{"compound": "LaRuBN", "space_group": "P4/nmm", "method": "optPBE-vdW", "formation enthalpy [eV atom⁻¹]": -1.00}
{"compound": "TiW₃CN₃", "space_group": "P6̄m2", "method": "PBEsol", "formation enthalpy [eV atom⁻¹]": -0.82}
{"compound": "HfSn₃S₆Se₂", "space_group": "C2/m", "method": "PBEsol", "formation enthalpy [eV atom⁻¹]": -0.64}
{"compound": "Ba2PtO4", "space_group": "Cmmm", "method": "HSE06", "remark": "doubtful: two programs disagree under PBEsol", "formation enthalpy [eV atom⁻¹]": -1.79}
{"compound": "MgZn2Hg3Se4Te2", "space_group": "Cm", "method": "SevenNet-l3i5 (machine-learned potential)", "formation enthalpy [eV atom⁻¹]": -0.48}
{"compound": "AuAlTe₂", "space_group": "I4̄2d", "method": "HSE06", "formation enthalpy [eV atom⁻¹]": -0.41}
{"compound": "Cs₂RbWBr₆", "space_group": "Fm3̄m", "method": "AM05", "remark": "doubtful: it includes the strain energy of another functional's geometry", "formation enthalpy [eV atom⁻¹]": -1.11}
{"compound": "Ag₃TiRh₄", "space_group": "P4/mmm", "method": "LDA", "remark": "doubtful: it includes the strain energy of another functional's geometry", "formation enthalpy [eV atom⁻¹]": 0.01}
{"compound": "Pb₃S₂Se", "space_group": "Cmcm", "method": "OFR2", "remark": "doubtful: it includes the strain energy of another functional's geometry", "formation enthalpy [eV atom⁻¹]": -0.52}
{"compound": "KAgTiF₆", "space_group": "P312", "method": "SevenNet-l3i5+D3(BJ) (machine-learned potential)", "formation enthalpy [eV atom⁻¹]": -2.84}
{"compound": "Ga₂AlSbTe₃", "space_group": "Cm", "method": "SG4", "formation enthalpy [eV atom⁻¹]": -0.19}
{"compound": "WGeSi", "space_group": "C2/c", "method": "mBEEF", "remark": "doubtful: it includes the strain energy of another functional's geometry", "formation enthalpy [eV atom⁻¹]": 0.06}